Calculations on mercuric sulfate (HgSO₄) (F4̄3m, no. 216) with DFT-PBE (remark: doubtful: the cell is unstable against strain in DFT) yield an elastic constant C11 of 48.44 GPa, an elastic constant C12 of 51.82 GPa and an elastic constant C44 of -10.48 GPa.
With CHGNet 0.3.0 (machine-learned potential), we obtain for dhcp lanthanum (P6₃/mmc, no. 194) (P63/mmc symmetry prior to optimization) an elastic constant C11 of 14.84 GPa, an elastic constant C12 of 30.24 GPa, an elastic constant C13 of 14.02 GPa, an elastic constant C33 of 30.09 GPa, an elastic constant C44 of 2.42 GPa and an energy with respect to the hexagonal close-packed structure of 0.00 meV per atom.
With SevenNet-l3i5 (machine-learned potential), we obtain for BaCuSnSe₄ (I4mm, no. 107) an elastic constant C11 of 64.44 GPa, an elastic constant C12 of 48.40 GPa, an elastic constant C13 of 23.53 GPa, an elastic constant C33 of 48.14 GPa and an elastic constant C44 of -7.10 GPa.
With DFT-PBE, we obtain for fluorite HfH2 (Fm-3m) (remark: doubtful: the cell is unstable against strain in DFT) an elastic constant C11 of 90.43 GPa, an elastic constant C12 of 178.2 GPa and an elastic constant C44 of -43.98 GPa.
Calculations on Cu₂Hg₂N (P4/mmm, no. 123) with PET-OMat-S (machine-learned potential) yield an elastic constant C11 of 174.9 GPa, an elastic constant C12 of 112.6 GPa, an elastic constant C13 of 29.46 GPa, an elastic constant C33 of 37.13 GPa and an elastic constant C44 of -0.68 GPa.
With PET-OMat-S (machine-learned potential), we obtain for ZrSi₆C₇ (I4̄m2, no. 119) an elastic constant C11 of 423.5 GPa, an elastic constant C12 of 28.16 GPa, an elastic constant C13 of 117.5 GPa, an elastic constant C33 of 339.8 GPa and an elastic constant C44 of -13.29 GPa.
Calculations on PbSiN₂ (P3m1, no. 156) with MACE-MPA-0+D3(BJ) (machine-learned potential) yield an elastic constant C11 of 191.9 GPa, an elastic constant C12 of 70.51 GPa, an elastic constant C13 of 7.04 GPa, an elastic constant C33 of 19.42 GPa and an elastic constant C44 of -2.19 GPa.
Calculations on bcc ruthenium with DFT-PBE (remark: doubtful: the cell is unstable against strain in DFT) yield an elastic constant C11 of 52.43 GPa, an elastic constant C12 of 396.3 GPa and an elastic constant C44 of 180.6 GPa.
Calculations on lithium tetraiodoaluminate (LiAlI₄) (P4̄m2, no. 115) with PBE+D3 (remark: doubtful: it relaxed to a cell whose proportions differ from the given one's by over 8%) yield an elastic constant C11 of 11.86 GPa, an elastic constant C12 of 41.00 GPa, an elastic constant C13 of 19.61 GPa, an elastic constant C33 of 19.56 GPa and an elastic constant C44 of 6.19 GPa.
With DFT-PBE, we obtain for titanium dioxide (TiO₂) (Fm3̄m, no. 225) (cell parameters taken from ZrO₂) an elastic constant C11 of 377.1 GPa, an elastic constant C12 of -17.41 GPa and an elastic constant C44 of -4.50 GPa.
With PET-MAD-S 1.6 (machine-learned potential), we obtain for Pd4InGe (P-6m2) an elastic constant C11 of 180.0 GPa, an elastic constant C12 of 184.8 GPa, an elastic constant C13 of 94.01 GPa, an elastic constant C33 of 214.6 GPa and an elastic constant C44 of 21.54 GPa.
With revPBE, we obtain for fcc niobium (remark: doubtful: the cell is unstable against strain in DFT) an elastic constant C11 of -11.93 GPa, an elastic constant C12 of 243.9 GPa and an elastic constant C44 of -44.73 GPa.